Simulation summary

Task: estimate the rev-vdW-DF2 result for Sc₂Ge₂Te₅ in P-3m1.
Answer: calculated max. energy gap near EF 0.648 eV and calculated energy gap between occupied and unoccupied states 0.648 eV

Q: What does PBE+D3(BJ) give for BiSbSe2Te in P2/m?
A: The a is 7.235 Å, the cell parameter along the b axis is 4.165 Å, the c-axis length is 9.915 Å and the lattice parameter β (conventional cell) is 104.1 deg.

Task: estimate the r2SCAN result for ThSiO4 in I41/amd.
Answer: D_calc 6.653 g/cm^3, average nearest-neighbor distance 1.760 Å, a 7.151 Å, c-axis length 6.328 Å and average nearest-neighbor distance around Si (CN = 4) 1.637 Å
In experiments on it, the density is 6.696 g/cm³ (thorite, zircon type, from X-ray cell) and a = 7.143, c = 6.327 Å (thorite (zircon type), 298 K, X-ray diffraction).

Task: estimate the r2SCAN result for Fe substituting for Rh (4-fold site) in MgRh6As4 in P-6m2 (1 in 18).
Answer: substitution energy 1.4 eV